reduced-density amorphous InGaZnO4 (ρ = 4.75 g cm⁻³), Zn atom (bonded to 4 O at 1.89 to 2.11 Å), no defects, quench #4 / DFT (r2SCAN) (remark: such values missed their lab check; a learned potential made the glass) / nuclear quadrupole coupling constant C_Q of ⁶⁷Zn -31.1 MHz / asymmetry parameter of the nuclear quadrupole interaction 0.73